DFT results

- amorphous InGaZnO4 with a low mass density of 4.75 g cm⁻³, Ga atom (bonded to 4 O; 3.42 Å from the defect) at an O vacancy (charge +2; the missing O was bonded to 1 In and 3 Zn; nearest metals Zn at 2.0 Å, Zn at 2.5 Å, In at 2.5 Å, Zn at 2.9 Å and Zn at 3.2 Å): HSE06 on r2SCAN geometries (remark: such values missed their lab check; a learned potential made the glass; the sign means little, as η is near 1) ⁷¹Ga quadrupole coupling constant (C_Q) -19.6 MHz
- amorphous In-Ga-Zn oxide (In:Ga:Zn = 3:1:2), Ga atom (bonded to 4 O; 3.68 Å from the defect) at an O vacancy (charge 0; the missing O was bonded to 1 In and 2 Zn; nearest metals Zn at 1.7 Å, Zn at 1.8 Å, In at 1.8 Å, In at 3.2 Å and Ga at 3.5 Å): HSE06 on r2SCAN geometries (remark: such values missed their lab check; a learned potential made the glass) ⁷¹Ga quadrupole coupling constant (C_Q) 10.2 MHz
- a-GaZnO (Ga:Zn = 2:1), Ga atom (bonded to 4 O; 2.35 Å from the defect) at an O vacancy holding two H (charge +2; as one H on metal and a hydroxyl; the missing O was bonded to 2 Ga and 1 Zn; nearest metals Ga at 1.7 Å, Zn at 2.0 Å, Ga at 2.5 Å, Zn at 2.9 Å and Ga at 3.1 Å): LAK on r2SCAN geometries (remark: such values missed their lab check; a learned potential made the glass; includes a lasting rearrangement of the glass) ⁷¹Ga quadrupole coupling constant (C_Q) 15.0 MHz
- a-InGaO (In:Ga = 1:2), Ga atom (bonded to 5 O; 3.55 Å from the defect) at interstitial H (charge -1; as H on metal; nearest metals Ga at 1.7 Å, In at 1.9 Å, Ga at 3.1 Å, Ga at 3.2 Å and In at 3.2 Å): r2SCAN (remark: such values missed their lab check; a learned potential made the glass; usually not the lowest form at this charge; includes a lasting rearrangement of the glass) ⁷¹Ga quadrupole coupling constant (C_Q) -8.4 MHz, electric field gradient asymmetry parameter 0.74
- a-GaZnO (Ga:Zn = 1:1), Ga atom (bonded to 6 O; to 5 O without the defect; 2.49 Å from the defect) at interstitial H (charge -1; as a hydroxyl; nearest metals Zn at 2.2 Å, Zn at 2.3 Å, Ga at 2.4 Å, Ga at 2.5 Å and Zn at 2.6 Å): LAK on r2SCAN geometries (remark: such values missed their lab check; a learned potential made the glass; metals trap two of the electrons; includes a lasting rearrangement of the glass) ⁷¹Ga quadrupole coupling constant (C_Q) -17.9 MHz
- amorphous mixed oxide of indium, gallium and zinc in the atomic proportions 1:4:1, Ga atom (bonded to 4 O at 1.83 to 1.95 Å) (the 2nd highest in coupling of 3 such), defect-free, quenched sample 7: r2SCAN with semicore states (remark: such values missed their lab check; a learned potential made the glass) ⁷¹Ga quadrupole coupling constant (C_Q) 20.3 MHz
- amorphous In-Ga-Zn oxide (In:Ga:Zn = 1:2:1), Ga atom (bonded to 4 O; 3.69 Å from the defect) at an O vacancy (charge +2; the missing O was bonded to 1 In and 3 Ga; nearest metals In at 2.0 Å, Ga at 2.3 Å, Ga at 2.3 Å, Ga at 2.6 Å and Ga at 3.4 Å): r2SCAN (remark: such values missed their lab check; a learned potential made the glass; includes a lasting rearrangement of the glass) ⁷¹Ga quadrupole coupling constant (C_Q) 12.8 MHz, electric field gradient asymmetry parameter 0.50
- a-InGaO (In:Ga = 1:5), Ga atom (bonded to 3 O and 1 H; to 4 O without the defect; 1.63 Å from the defect) at an O vacancy holding one H (charge +1; as H on metal; the missing O was bonded to 1 In and 2 Ga; nearest metals Ga at 1.6 Å, Ga at 2.0 Å, In at 2.5 Å, Ga at 3.3 Å and Ga at 3.6 Å): HSE06 on r2SCAN geometries (remark: such values missed their lab check; a learned potential made the glass) ⁷¹Ga quadrupole coupling constant (C_Q) 33.5 MHz